Computed values

1. HgMg6S2Te8Zn3 (Cm, #8): PET-MAD-S 1.6+D3(BJ) (machine-learned potential) G_Hill 15.78 GPa, Young's modulus (Voigt–Reuss–Hill average) 42.01 GPa, frequency of the highest optical mode at Γ in the computed cell 379.7 cm⁻¹, excess enthalpy over a mechanical mixture of R3m Mg3Zn2STe4 and R3m Mg3Hg2STe4 -3.362 meV atom⁻¹, ν (Hill average) 0.332, speed of sound (longitudinal, polycrystalline) 3.703 km/s
2. NbRh5 (Cmmm, #65): PET-OMAD-S (machine-learned potential) G_Hill 150.7 GPa, Young's modulus (Voigt–Reuss–Hill average) 380.6 GPa, ν (Hill average) 0.263, speed of sound (longitudinal, polycrystalline) 6.245 km/s, vt (polycrystal) 3.542 km/s, Debye temperature ΘD from the average sound velocity 486.5 K
3. C4TaZr4 (I4/m, #87): SevenNet-0 (machine-learned potential) G_Hill 90.36 GPa, Young's modulus (Voigt–Reuss–Hill average) 235.9 GPa, C11 358.9 GPa, C12 133.4 GPa, C13 96.37 GPa, C33 449.7 GPa
4. Al2BaSe2Te2 (Cccm, #66): GGA-PBEsol G_Hill 13.87 GPa, Young's modulus (Voigt–Reuss–Hill average) 35.37 GPa, ν (Hill average) 0.275, speed of sound (longitudinal, polycrystalline) 3.127 km/s, vt (polycrystal) 1.742 km/s, Debye temperature ΘD from the average sound velocity 183.1 K